DFT results

* L21 Au2ZrIn (110) surface: the study of adsorption in BEEF-vdW (on RPBE's structures) σ_BEEF-vdW(ΔE_ads(H)) 0.09 eV, BEEF-vdW ensemble standard deviation of the CO adsorption energy 0.13 eV, Bayesian error estimate (BEEF-vdW) for the difference in hydrogen and CO adsorption energies 0.16 eV
* C15 HfW2 (311) surface (Fd-3m): the study of adsorption in BEEF-vdW (on RPBE's structures) σ_BEEF-vdW(ΔE_ads(H)) 0.09 eV
* orthorhombic molybdenum boron carbide (010) surface (Cmcm): the study of adsorption in BEEF-vdW (on RPBE's structures) σ_BEEF-vdW(ΔE_ads(H)) 0.09 eV, σ_BEEF-vdW(ΔE_ads(N)) 0.12 eV, spread of the difference between the H* and N* binding energies across the BEEF-vdW ensemble 0.12 eV
* MnCoAl2 (P4/mmm), (102) surface: the study of adsorption in BEEF-vdW (on RPBE's structures) σ_BEEF-vdW(ΔE_ads(H)) 0.06 eV, σ_BEEF-vdW(ΔE_ads(S)) 0.12 eV, spread of the difference between the H* and S* binding energies across the BEEF-vdW ensemble 0.12 eV
* tetragonal LiZrPd6 (201) surface (P4/mmm): the study of adsorption in BEEF-vdW (on RPBE's structures) σ_BEEF-vdW(ΔE_ads(H)) 0.11 eV, σ_BEEF-vdW(ΔE_ads(S)) 0.25 eV, spread of the difference between the H* and S* binding energies across the BEEF-vdW ensemble 0.17 eV
* tetragonal LaCo2Ge2 (103) surface (I4/mmm): the study of adsorption in BEEF-vdW (on RPBE's structures) σ_BEEF-vdW(ΔE_ads(H)) 0.11 eV
* Sc2AuZn (P4/mmm), (100) surface: the study of adsorption in BEEF-vdW (on RPBE's structures) σ_BEEF-vdW(ΔE_ads(H)) 0.08 eV, BEEF-vdW ensemble standard deviation of the CO adsorption energy 0.26 eV, Bayesian error estimate (BEEF-vdW) for the difference in hydrogen and CO adsorption energies 0.20 eV
* monoclinic HfZr5C5 (131) surface (Cm), slab: large: the study of adsorption in BEEF-vdW (on RPBE's structures) σ_BEEF-vdW(ΔE_ads(H)) 0.13 eV
* Na2Ag4In3 (P-3m1), (0001) surface: the study of adsorption in BEEF-vdW (on RPBE's structures) σ_BEEF-vdW(ΔE_ads(H)) 0.12 eV, σ_BEEF-vdW(ΔE_ads(Cl)) 0.21 eV, spread of the difference between the H* and Cl* binding energies across the BEEF-vdW ensemble 0.26 eV
* epsilon-copper(I) antimonide (001) surface: the study of adsorption in BEEF-vdW (on RPBE's structures) σ_BEEF-vdW(ΔE_ads(H)) 0.12 eV, BEEF-vdW ensemble standard deviation of the OOH adsorption energy 0.35 eV, Bayesian error estimate (BEEF-vdW) for the difference in hydrogen and OOH adsorption energies 0.41 eV
* monoclinic Pd7Te3 (11-2) surface (C2/m): the study of adsorption in BEEF-vdW (on RPBE's structures) σ_BEEF-vdW(ΔE_ads(H)) 0.12 eV, σ_BEEF-vdW(ΔE_ads(S)) 0.21 eV, spread of the difference between the H* and S* binding energies across the BEEF-vdW ensemble 0.13 eV
* FeSi-type rhodium monosilicide (201) surface, slab: large: the study of adsorption in BEEF-vdW (on RPBE's structures) σ_BEEF-vdW(ΔE_ads(H)) 0.10 eV
* monoclinic NiSi3 (100) surface (P21/m): the study of adsorption in BEEF-vdW (on RPBE's structures) σ_BEEF-vdW(ΔE_ads(H)) 0.13 eV
* tetragonal TiW7 (100) surface (P4/mmm): the study of adsorption in BEEF-vdW (on RPBE's structures) σ_BEEF-vdW(ΔE_ads(H)) 0.05 eV
* ScFeGe (P-62m), (11-21) surface: the study of adsorption in BEEF-vdW (on RPBE's structures) σ_BEEF-vdW(ΔE_ads(H)) 0.08 eV, σ_BEEF-vdW(ΔE_ads(N)) 0.30 eV, spread of the difference between the H* and N* binding energies across the BEEF-vdW ensemble 0.24 eV
* fluorite-type cobalt disilicide (111) surface (Fm-3m): the study of adsorption in BEEF-vdW (on RPBE's structures) σ_BEEF-vdW(ΔE_ads(H)) 0.07 eV, BEEF-vdW ensemble standard deviation of the CO adsorption energy 0.18 eV, Bayesian error estimate (BEEF-vdW) for the difference in hydrogen and CO adsorption energies 0.13 eV
* parkerite-type Rh3Bi2S2 (001) surface: the study of adsorption in BEEF-vdW (on RPBE's structures) σ_BEEF-vdW(ΔE_ads(H)) 0.12 eV, BEEF-vdW ensemble standard deviation of the OOH adsorption energy 0.34 eV, Bayesian error estimate (BEEF-vdW) for the difference in hydrogen and OOH adsorption energies 0.29 eV
* MoZn7 (Fm-3m), (111) surface: the study of adsorption in BEEF-vdW (on RPBE's structures) σ_BEEF-vdW(ΔE_ads(H)) 0.11 eV, σ_BEEF-vdW(ΔE_ads(Cl)) 0.18 eV, spread of the difference between the H* and Cl* binding energies across the BEEF-vdW ensemble 0.13 eV
* B2 FeCo (110) surface (Pm-3m), slab: large: the study of adsorption in BEEF-vdW (on RPBE's structures) σ_BEEF-vdW(ΔE_ads(H)) 0.07 eV, σ_BEEF-vdW(ΔE_ads(Cl)) 0.15 eV, spread of the difference between the H* and Cl* binding energies across the BEEF-vdW ensemble 0.15 eV
* orthorhombic TaReSi (231) surface (Ima2): the study of adsorption in BEEF-vdW (on RPBE's structures) σ_BEEF-vdW(ΔE_ads(H)) 0.06 eV
* tetragonal Mo2CrB2 (201) surface (P4/mbm): the study of adsorption in BEEF-vdW (on RPBE's structures) σ_BEEF-vdW(ΔE_ads(H)) 0.06 eV, BEEF-vdW ensemble standard deviation of the CO adsorption energy 0.12 eV, Bayesian error estimate (BEEF-vdW) for the difference in hydrogen and CO adsorption energies 0.08 eV
* cubic Lu2NiAg (110) surface (Fm-3m), slab: large: the study of adsorption in BEEF-vdW (on RPBE's structures) σ_BEEF-vdW(ΔE_ads(H)) 0.08 eV, σ_BEEF-vdW(ΔE_ads(S)) 0.14 eV, spread of the difference between the H* and S* binding energies across the BEEF-vdW ensemble 0.17 eV
* orthorhombic La2Pd2Ga (001) surface (Immm): the study of adsorption in BEEF-vdW (on RPBE's structures) σ_BEEF-vdW(ΔE_ads(H)) 0.13 eV, BEEF-vdW ensemble standard deviation of the CO adsorption energy 0.22 eV, Bayesian error estimate (BEEF-vdW) for the difference in hydrogen and CO adsorption energies 0.15 eV
* hexagonal Hf6NiSb2 (11-20) surface (P-62m): the study of adsorption in BEEF-vdW (on RPBE's structures) σ_BEEF-vdW(ΔE_ads(H)) 0.05 eV, σ_BEEF-vdW(ΔE_ads(Cl)) 0.14 eV, spread of the difference between the H* and Cl* binding energies across the BEEF-vdW ensemble 0.10 eV